| crystal | symmetry | system | theory | remark | result | experiment |
|---|---|---|---|---|---|---|
| C40 NbSi$_{2}$ | P6$_{2}$22 | (21$\bar{3}$1) surface | r2SCAN | - | surface energy 2.18 J/m2 | - |
| HgZnTeS | R3m | - | Boltzmann equation in r²SCAN | - | share of the lattice thermal conductivity that is tunnelling between modes at 300 K by the Boltzmann equation in r2SCAN 2.89 %; mean width of the phonons, as a share of their frequency, at 300 K by the Boltzmann equation in r2SCAN 4.15 % | - |
| BaPb | Cmcm | - | r2SCAN | - | density 6.85 g/cm³; energy above competing phases -56 meV/atom; cohesive energy 3.22 eV/atom; states at Fermi level 0.28 per eV per atom | - |
| Ga2GeTe | I-42d | - | DD-RSH-CAM with spin-orbit coupling | - | calculated excess of the least direct gap over the band gap by DD-RSH-CAM 0.00 eV | - |
| perovskite GdTiO$_{3}$ | - | (121) surface | r²SCAN+rVV10 | - | surface energy 1.60 J/m2 | - |
| ZnSiSb2 | I-42d | - | r²SCAN+rVV10 | - | volume 27.1 Å³/atom | - |
| NbTeSe | R3m | - | vdW-DF3-opt2 | - | barrier to sliding 2.64 meV/Å²; barrier to sliding, at the harder gap if there are two 2.64 meV/Å² | - |
| Tb3Tm | I4/mmm | - | isotropic Eliashberg theory in r²SCAN | - | superconducting temperature by isotropic Eliashberg theory 3.4 K | - |
| Mg$_{2}$HgSe$_{3}$ | Cc | temperature: 300, mass of: Hg, mass: 24.3 | Boltzmann equation in r²SCAN, with Hg's mass set to 24.3 | - | mean lattice thermal conductivity at 300 K by the Boltzmann equation in r2SCAN, with one element's mass changed 4.60 W/(m K); lattice thermal conductivity in its best direction at 300 K by the Boltzmann equation in r2SCAN, with one element's mass changed 4.88 W/(m K); lattice thermal conductivity in its worst direction at 300 K by the Boltzmann equation in r2SCAN, with one element's mass changed 4.44 W/(m K); ratio of the best direction's lattice thermal conductivity to the worst's at 300 K by the Boltzmann equation in r2SCAN, with one element's mass changed 1.10; mean lattice thermal conductivity with one isotope of each element at 300 K by the Boltzmann equation in r2SCAN, with one element's mass changed 4.66 W/(m K); mean width of the phonons, as a share of their frequency, at 300 K by the Boltzmann equation in r2SCAN, with one element's mass changed 2.53 % | - |
| pyrophanite (MnTiO$_{3}$) | - | - | r²SCAN+U, with HSE06's ε∞ | - | highest vibration at Γ, with the longitudinal shift 763 cm⁻¹ | - |
| Ga$_{2}$BiP | I$\bar{4}$2d | - | HSE06 | k-mesh untested | lattice thermal conductivity along a at 300 K by the Boltzmann equation in HSE06 12.99 W/(m K); lattice thermal conductivity along b at 300 K by the Boltzmann equation in HSE06 12.99 W/(m K); lattice thermal conductivity along c at 300 K by the Boltzmann equation in HSE06 10.52 W/(m K); mean lattice thermal conductivity with one isotope of each element at 300 K by the Boltzmann equation in HSE06 12.32 W/(m K); lattice thermal conductivity in its best direction at 300 K by the Boltzmann equation in HSE06 12.99 W/(m K) | - |
| Si-I | - | - | r2SCAN | - | density 2.32 g/cm³; energy above competing phases -1 meV/atom; cohesive energy 4.67 eV/atom | density = 2.32 g/cm³ (diamond, 293 K), cohesive energy = 4.63 eV per atom (0 K) |
| Pd$_{3}$Se$_{2}$ | R32 | (10$\bar{1}$1) surface | r2SCAN | - | surface energy 0.59 J/m2 | - |
| Mg$_{2}$ZnP$_{2}$ | P3m1 | - | TASK | - | calculated band gap 2.14 eV | - |
| LiCa$_{2}$Al$_{3}$ | R$\bar{3}$m | - | r2SCAN | - | formation energy -0.27 eV/atom | - |
| BaIrO$_{4}$ | P$\bar{1}$ | - | r2SCAN | - | volume 16.4 Å³/atom | - |